MACE-MPA-0 (machine-learned potential) predicts that NiZnTe in F-43m has a volume of 18.2 Å^3/atom.
DFT (r2SCAN) gives Cd₂Zn₄S₃Se₃ in P3m1 (biaxially strained by +0.5% in the (101̄0) plane) a volume of 23.1 Å^3/atom.